Task: estimate the LAK on r2SCAN geometries result for 4H-SiC (P63mc) at a substitutional Pb doping level of 7.6×10²⁰/cm³ (1.56% of C lattice sites) (periodic supercell, dopant charge state q = 0, h site next to 4 Si, undoped r2SCAN cell parameters, site point group 3m, SOC not included) (remark: not checked against measurements).
Answer: calculated band gap of the pristine host 3.008 eV

Q: What does TASK on r2SCAN geometries give for As-substituted ZnO (P63mc, Zn-site dopant fraction 6.25%, dopant concentration 2.6×10²¹ cm⁻³) (neutral dopant superlattice, lattice fixed at the undoped r2SCAN value, Cs site, without SOC) (remark: not checked against measurements)?
A: The calculated band gap of the pristine host is 2.068 eV.